| formula | space group | case | functional | density of states within about 0.4 eV of the Fermi level [states/eV per atom] |
|---|---|---|---|---|
| Y3Ni7Ge4 | C2/m | Ni_Ge⁰ defect (6-fold site), 28-site supercell | PBEsol | 0.709 |
| cubic zirconium trialuminide | - | Hf_Zr defect, 1 in every 8 substituted | optB88-vdW | 0.424 |